Simulation summary

With r²SCAN on HSE06 geometries, we obtain for a defect pair of a N substitutional on O and an Y substitutional on Hf in monoclinic HfO2 (charge +3, spin 1/2, on the O site with 3 Hf at a mean 2.08 Å, about C1 symmetry, nucleus: Hf with 7 O at 2.02 to 2.26 Å and 1 N at 2.58 Å, 2.58 Å from the atom with the most spin) an atomic spin population (Voronoi partitioning) of 0.002 electrons.